Computed values

crystal  method  remark  result
addition channel of the gas-phase WO$_{2}$Cl$_{2}$ + Si$_{2}$H$_{6}$ reaction leading to WO(SiH$_{3}$O)(SiH$_{3}$)Cl$_{2}$  PW6B95-D3(BJ)//ωB97X-D3(BJ)  not checked against measurements  enthalpy of reaction at 298 K -71.2 kJ mol⁻¹
reaction IrCp(CO)2* → Ir(CO)2* + (Cp)* on Si-terminated IrSi(011) (axes b < a < c)  rev-vdW-DF2  this method missed its lab check  E$_{a}$ from the adsorbed reactant 0.08 eV; E$_{a}$,app (from the gas-phase reactant) -2.15 eV